First-principles data

Q: What does GAM give for Ba2AlTe4 in P21/m?
A: The formation energy is -0.84 eV/atom.